Formula	Symmetry	System	Theory	Remark	Result
hexagonal CrN$_3$Sr$_3$	P6$_3$/m, #176	uniaxial [1$\bar{1}$00] strain of +3%	GGA-PBEsol	-	density of electronic states g(E) within roughly 0.4 eV on either side of the Fermi level 0.257 states/eV per atom
monoclinic CN$_5$Zr$_6$	P2/m, #10	uniaxial [100] strain of +3.6%	r2SCAN meta-GGA	-	density of electronic states g(E) within roughly 0.4 eV on either side of the Fermi level 0.294 states/eV per atom; strain energy 17.89 meV per atom; uniaxial stress σ (positive in tension) 13.02 GPa
rhombohedral antimony	-	-	SCAN	doubtful	density of electronic states g(E) within roughly 0.4 eV on either side of the Fermi level 0.219 states/eV per atom
monoclinic GaIn$_{10}$Sn	C2, #5	(001) biaxial strain, ε$_∥$ = +2.4%, ε$_⊥$ = 0	r2SCAN meta-GGA	-	density of electronic states g(E) within roughly 0.4 eV on either side of the Fermi level 0.468 states/eV per atom
orthorhombic ordered W$_{0.375}$Mo$_{0.625}$N	Pmm2, #25	ordering with Pmm2 symmetry, 31% of pairs unlike	AM05	-	density of electronic states g(E) within roughly 0.4 eV on either side of the Fermi level 0.382 states/eV per atom
trigonal AuFeTe$_2$	P$\bar{3}$m1, #164	-	DFT-LDA	-	density of electronic states g(E) within roughly 0.4 eV on either side of the Fermi level 0.886 states/eV per atom; highest spin moment of any atom 1.171 μ_B
trigonal Ge$_2$PbSi	P3m1, #156	-	GGA-PBE	-	density of electronic states g(E) within roughly 0.4 eV on either side of the Fermi level 0.172 states/eV per atom
trigonal CoIrRu	P3m1, #156	uniaxial [11$\bar{2}$0] strain of +1%	AM05	-	density of electronic states g(E) within roughly 0.4 eV on either side of the Fermi level 1.221 states/eV per atom; highest spin moment of any atom 1.330 μ_B